{"formula": "NaMo3S6", "sg": "#182", "xc": "r²SCAN", "remark": "the magnetic order is undecided", "magnetic moment [μB per atom]": 0.00}
{"formula": "Mn3Fe2IrPt4", "sg": "#123", "xc": "PBE", "magnetic moment [μB per atom]": 0.00}
{"formula": "LuBiTe2S", "sg": "#62", "xc": "r2SCAN+D4", "magnetic moment [μB per atom]": 0.00}
{"formula": "KNaPt2Te4", "sg": "#8", "xc": "PBE", "magnetic moment [μB per atom]": 0.00}
{"formula": "Li2IrSn2", "sg": "#141", "xc": "r²SCAN", "magnetic moment [μB per atom]": 0.00}
{"formula": "Zn3VSiN5", "sg": "#1", "xc": "r²SCAN", "magnetic moment [μB per atom]": 0.00}
{"formula": "Bi2ZnO2Cl4", "sg": "#115", "xc": "r2SCAN+rVV10", "magnetic moment [μB per atom]": 0.00}
{"formula": "BaGa2B2O7", "sg": "#63", "xc": "HSE06", "magnetic moment [μB per atom]": 0.00}